Simulation summary

When hydrogen interstitial defect in a-In-Sn-O, In/Sn = 5/1 is calculated with r2SCAN (remark: a learned potential made the glass; not checked against measurements; the RPA puts such levels lower in energy), the standard deviation across samples of the (+1/-1) charge transition level, using the most stable site for each charge state (hydride only for charge -1) is 0.13 eV.